Within rev-vdW-DF2, an ordered monolayer of the sulfonic acid C6H6O3S (R-SO3H → RSO3* + H*, R = phenyl, H* on a surface anion) on adsorbate-free α-Al₂O₃(0001) (5.11 molecules per nm², 2 per cell) (remark: this kind of calculation missed its lab check; includes a rearrangement of the surface) is found to have a z_max(molecules) − z_max(uncoated surface), excluding H atoms of 7.1 Å.